DFT results

According to HSE06, Pd$_{2}$RbCs$_{3}$Se$_{4}$ (Cm) has an average distance from Rb to its 17 nearest neighbors of 4.010 Å and an average distance from Cs to its 17 nearest neighbors of 4.018 Å.